DFT results

[rev-vdW-DF2] *CH2CHC → *CHCHC + *H on Al3Ta(110) (Al-terminated) (remark: this method missed its lab check): activation energy (Ea) relative to the adsorbed reactant state = 1.21 eV
[scalar-relativistic r2SCAN] isolated neutral Cl–Zn diatomic system, lowest state found, φ defined by V(r) = (Z_1Z_2e²/4πε_0r)φ(r) (remark: not checked against measurements): screening function at an interatomic distance of 1.8 Å = -0.000315, screening function at an interatomic distance of 2 Å = -0.000627
[transition-state theory on HSE06-D3(BJ)//r2SCAN+rVV10] a-Ta2O5 with an OH site density of 4.7 sites/nm², H2 adsorbed on a full inhibitor layer of aniline (bound by aniline + OH* → C6H6N* + H2O; 3.9 per nm²), supercell area 1.27 nm², p_gas = 10 Pa (remark: r2SCAN+rVV10 missed its lab check on layers' densities and losses; one patch of a glass that a learned potential made; the slab has a lower form): lg θeq for molecular adsorption at 250 °C, with no reactions considered = -9.0
[HSE06 on r2SCAN geometries] non-crystalline InGaZnO4, In atom (with a share of the trapped electrons; neighbours O at 2.10, 2.21, 2.34 and 2.41 Å; nearest metal In at 2.98 Å; 2.09 Å from the defect) at an O vacancy holding one H (charge -1; as H on metal; the missing O was bonded to 2 Ga and 1 Zn; nearest metals In at 2.0 Å, In at 2.1 Å, In at 2.4 Å, Ga at 2.8 Å and Ga at 3.5 Å) (remark: such values missed their lab check, which had only other elements; a learned potential made the glass; it may ionize in a larger cell; metals trap two of the electrons, and in HSE06 such forms are almost never as stable as charge +1; the sign means little, as η is near 1): ¹¹⁵In quadrupolar coupling constant C_Q = 415 MHz, electric field gradient asymmetry parameter = 0.95
[CCSD(T)//ωB97X-D3(BJ)] the gas-phase dissociative ionization e⁻ + GeClI3 → GeI3 + Cl⁺ + 2 e⁻ (remark: not checked against measurements): thermodynamic energy threshold E_thr at 0 K = 16.41 eV
[harmonic transition-state theory on r2SCAN+rVV10//rev-vdW-DF2] *SiClF2 → *SiClF + *F on CoSi2(111) (Si-terminated) (remark: the same calculation in rev-vdW-DF2 missed its lab check on barriers): log₁₀ of the forward rate constant kf (s⁻¹) at 200 °C = 6.5, log₁₀ of the forward rate constant kf (s⁻¹) at 300 °C = 7.6, log₁₀ of the forward rate constant kf (s⁻¹) at 400 °C = 8.3, log10 of the reverse rate coefficient in s⁻¹ per surface site at 300 °C, for unit coverages of the reacting species = 10.7
[DFT (r2SCAN)] tetragonal (P42/nmc) phase of Hf0.5Zr0.5O2 doped with Lu on 6.25% of cation sites, with 1.56% of the O sites vacant for charge compensation, fully relaxed, single Hf15Zr15Lu2O63 SQS (remark: the same calculation in r2SCAN+rVV10 missed its lab check): direction-averaged clamped-strain static permittivity = 59.0, lowest principal static dielectric constant at constant strain = 19.9, intermediate principal static κ at fixed strain = 65.7, largest principal low-frequency dielectric constant, clamped (fixed strain) = 91.2
[scalar-relativistic r2SCAN] isolated neutral Ru–Rh diatomic system, lowest state found, φ defined by V(r) = (Z_1Z_2e²/4πε_0r)φ(r) (remark: not checked against measurements): screening function at an interatomic distance of 0.3 Å = 0.122, screening function at an interatomic distance of 0.35 Å = 0.0976, screening function at an interatomic distance of 0.4 Å = 0.0768, screening function at an interatomic distance of 0.45 Å = 0.0612, screening function at an interatomic distance of 0.5 Å = 0.0498, screening function at an interatomic distance of 0.6 Å = 0.0341
[HSE06-D3(BJ)//r2SCAN+rVV10] otherwise hydrogen-covered silicon (001)-(2×1) surface with SB steps in the nonrebonded configuration, reaction AsH2* + H* → AsH* + H2(g) (elimination from an adsorbed fragment; the group's H leaves with the other site's H, and its As atom bonds to that site) at two neighbouring atoms of a step's edge (Si-AsH2 and Si-H), surface cell area 4.73 nm² (remark: not checked against measurements): E_act, measured from the start of the reaction coordinate = 2.04 eV, reverse activation energy from the adsorbed products = 1.15 eV
[HSE06 (partly with r2SCAN force constants) + T-matrix and Boltzmann transport] beta-Ga2O3, N_{O}, O site (CN = 3, 2 tetrahedral Ga neighbors), Q = +1, N off-site after relaxation, w/o free-carrier scattering, defect conc. 1E20/cm3 (remark: the same calculation in r2SCAN missed its lab check on dopants that give free carriers; the defect's scattering is probably a little low): mode-averaged phonon-defect scattering rate at 1.5 THz with only the interatomic force constants (IFCs) perturbed = 0.88 ns⁻¹, mode-averaged phonon-defect scattering rate at 2 THz with only the interatomic force constants (IFCs) perturbed = 4.9 ns⁻¹, mode-averaged phonon-defect scattering rate at 3 THz with only the interatomic force constants (IFCs) perturbed = 16 ns⁻¹, mode-averaged phonon-defect scattering rate at 4 THz with only the interatomic force constants (IFCs) perturbed = 64 ns⁻¹, mode-averaged phonon-defect scattering rate at 6 THz with only the interatomic force constants (IFCs) perturbed = 76 ns⁻¹
[ωB97M-V//ωB97X-D3(BJ)] gas-phase ion-pair formation e⁻ + GeCl3(NHtBu) → GeCl3⁻ + NHtBu⁺ (rearranged) + e⁻ (remark: not checked against measurements): thermodynamic energy threshold E_thr at 0 K = 4.41 eV
[ωB97M-V//ωB97X-D3(BJ)] gaseous Ir(SiH3)(CO)3, name: tricarbonyl(silyl)iridium: C 2p contribution to the orbital occupied by the extra electron at the optimized anion geometry = 32 %, Si 3p contribution to the orbital occupied by the extra electron at the optimized anion geometry = 17 %, O 2p contribution to the orbital occupied by the extra electron at the optimized anion geometry = 15 %, Ir 5d contribution to the orbital occupied by the extra electron at the optimized anion geometry = 15 %, Ir 6s contribution to the orbital occupied by the extra electron at the optimized anion geometry = 6 %, Si 3s contribution to the orbital occupied by the extra electron at the optimized anion geometry = 5 %
[r2SCAN+rVV10] wurtzite ZnO doped with 50% Mg on the cation sites, (0001) thin film under -3% biaxial strain, one quasirandom Zn24Mg24O48 supercell, monodomain state (remark: not checked against measurements): C11 = 219 GPa, C12 = 133 GPa, C13 = 113 GPa, C33 = 254 GPa, C44 = 35 GPa
[CCSD(T)//ωB97X-D3(BJ)] gas-phase dissociative ionization e⁻ + As(SiMe3)Cl2 → As(SiMe3)Cl⁺ (rearranged) + Cl + 2 e⁻ (remark: not checked against measurements): thermodynamic energy threshold E_thr at 0 K = 11.01 eV
[DD-RSH-CAM] α-GeSe, Sn_{Se} (remark: a charge may not be stable): PL band width W(300 K) for hole capture by the -1 state = 0.23 eV
[HSE06 (partly with r2SCAN force constants) + T-matrix and Boltzmann transport] cubic diamond (C), W_{C}, defect charge +1, spin moment 1 μB, 1×10²⁰ defects per cm³, 300 K, BTE-RTA, phonon-electron scattering not included (remark: the same calculation in r2SCAN missed its lab check on dopants that give free carriers; leaves out scattering by the defect's spin or reorientation; rough, as its electronic state depends on the k-points; the force constants are rough): frequency at which the cumulative κL reaches 50% of its total = 13 THz, phonon MFP Λ at κ_cum/κL = 50% = 89 nm